Calculated properties

Task: estimate the r2SCAN with HSE06 band edges result for tin on the gallium site in Ga₃O₃(PO₄) in R3m (at the allowed chemical potentials that minimize its formation energy).
Answer: formation energy with Fermi level in mid gap 0.03 eV

Task: estimate the RPA+ on HSE06's orbitals result for Cᵢ migration in ordered ferroelectric Hf₀.₅Zr₀.₅O₂ (charge state -2) (remark: this method missed its lab check).
Answer: migration barrier (along [1 0 0]) 1.14 eV